When TlMnBr$_2$F (P4/mmm) is calculated with r2SCAN+U+rVV10, the energy above the convex hull is 28 meV atom⁻¹, the mass density is 6.05 g cm⁻³ and the spin-orbit-corrected formation energy per atom is -1.588 eV atom⁻¹.